[LAK on r2SCAN geometries] amorphous InGaZnO₄ with a low mass density of 5.53 g cm⁻³, O atom (bonded to 2 In and 1 Ga at 1.84 to 2.13 Å), defect-free quenched configuration #4 (remark: such values missed their lab check; a learned potential made the glass): quadrupole coupling C_Q of ¹⁷O = 4.26 MHz
[r2SCAN meta-GGA] a-InZnO (In:Zn = 1:3), O atom (bonded to 1 In and 3 Zn at 1.96 to 2.12 Å), defect-free quenched configuration #1 (remark: such values missed their lab check; a learned potential made the glass): quadrupole coupling C_Q of ¹⁷O = 1.23 MHz, field-gradient asymmetry η = 0.34
[HSE06 on r2SCAN geometries] amorphous indium gallium zinc oxide with an atomic ratio of In:Ga:Zn = 4:2:3, O atom (bonded to 2 In and 1 Ga; 3.22 Å from the defect) at interstitial H (charge -1; as a hydroxyl; nearest metals Ga at 2.4 Å, Zn at 2.6 Å, Zn at 2.8 Å, In at 2.9 Å and Ga at 3.0 Å) (remark: such values missed their lab check; a learned potential made the glass; metals trap two of the electrons, and in HSE06 such forms are almost never as stable as charge +1): quadrupole coupling C_Q of ¹⁷O = 4.88 MHz
[LAK on r2SCAN geometries] amorphous indium gallium zinc oxide with an atomic ratio of In:Ga:Zn = 4:1:1, O atom (bonded to 2 In and 2 Zn at 2.05 to 2.15 Å), defect-free quenched configuration #2 (remark: such values missed their lab check; a learned potential made the glass): quadrupole coupling C_Q of ¹⁷O = -1.10 MHz